compound & space group & theory & remark & E_form [eV atom⁻¹] \\
\hline
Ta2NbMo5 & I4/mmm & PBEsol & - & -0.2 \\
PdAg3Au3In5 & P3m1 & AM05 & doubtful: it includes the strain energy of another functional's geometry & -0.1 \\